Calculated properties

[DD-PBE0 on HSE06 geometries] diamond cubic elemental silicon, Tc in an interstitial position, charge -1, spin 1, about Td symmetry, nucleus: Tc with 10 Si at 2.44 to 2.72 Å, part of the defect and with the most spin (remark: transition-metal guests' couplings missed their lab check; sensitive to the k-mesh; the orbital term is left out, and may be large): isotropic ⁹⁹Tc hyperfine coupling a = -121 MHz, axial ⁹⁹Tc hyperfine coupling b (A∥ = a + 2b) = 0.00 MHz